1. tetragonal Ag8Ga8HgMg15Te32(121) slab (space group I-4): r²SCAN surface energy γ 0.42 J m-2
2. cubic GeRu2Ti(311) slab (space group Fm-3m): r²SCAN surface energy γ 2.85 J m-2
3. tetragonal NbO4Sr2 (space group I4/mmm): r²SCAN+rVV10 shear elastic modulus 71 GPa, Young's modulus of elasticity 183 GPa
4. orthorhombic Cs16Cu16PoSe15 (space group Fmm2): HSEsol magnetization M 0.00 μB per atom
5. monoclinic Be2P3SbSn2 (space group C2): r²SCAN heat of formation -0.19 eV atom⁻¹
6. tetragonal Fe8Ni (space group I4/mmm): r²SCAN average energy of a set of vacancies 1.93 eV
7. orthorhombic O9Sb2SrTa2 (space group Fmm2): r²SCAN ρ_calc 7.12 g/cm3, formation energy ΔEcp relative to the most competing phases 34 meV/atom, cohesion energy 6.04 eV atom⁻¹
8. CsYSe4 (space group P4/nbm): r²SCAN magnetization M 0.00 μB per atom
9. monoclinic B4Ga8O18 (space group Cm): r²SCAN self-trapped hole level depth 2.52 eV, self-trapped hole (STH) binding energy 1.181 eV
10. monoclinic AlO3Rb3 (space group C2/m): an optimally tuned hybrid with spin-orbit coupling calculated Eg 5.76 eV
11. orthorhombic MoRb2Se4 (space group Pnma): G0W0 from r²SCAN calculated smallest vertical QP gap minus fundamental QP gap (G₀W₀ without e–h interaction) 0.00 eV
12. cubic ordered Mg0.75Cd0.25Se (space group Pm-3m): r²SCAN+rVV10 Eb (hydrogenic donor) 5.7 meV, effective Bohr radius of a hydrogenic donor 61.5 Å, total (electronic + ionic) dielectric constant ε0 for screening of a point charge 20.7
13. orthorhombic Br9Nb2S4Tl5 (space group Immm), H in an interstitial position (H_i): the study of a defect (r²SCAN+rVV10, against HSE06's band edges) defect formation energy at mid-gap under the most favorable growth conditions 1.92 eV
14. tetragonal Cd3Mg2S4Te (space group I-4m2): r²SCAN+rVV10 ρ_calc 4.16 g/cm3, formation energy ΔEcp relative to the most competing phases 51 meV/atom, cohesion energy 3.29 eV atom⁻¹
15. orthorhombic B3Ni4: GGA-PBEsol ρ_calc 7.77 g/cm3, formation energy ΔEcp relative to the most competing phases -20 meV/atom, electronic density of states at the Fermi level N(EF) 0.41 per eV per atom; vs experiment: density = 7.55 g/cm³ (o-B3Ni4, orthorhombic)
16. triclinic Ag8Hg16In7Se32Tc (space group P1): r²SCAN+rVV10 ρ_calc 6.98 g/cm3, formation energy ΔEcp relative to the most competing phases 67 meV/atom, cohesion energy 2.63 eV atom⁻¹, electronic density of states at the Fermi level N(EF) 0.01 per eV per atom